Calculated properties

hybrid DFT (HSE06) gives an O vacancy with added F near the interface of monoclinic HfO2(001) on amorphous SiO2 (0.5 Å into the monoclinic HfO2 from interface 2) (remark: one site in one model; includes a wider rearrangement of the stack; this method missed its lab check) a transition level above valence band of monoclinic HfO2 (+1/-1) of 3.94 eV and a transition level above valence band of monoclinic HfO2 (-1/-2) of 5.36 eV.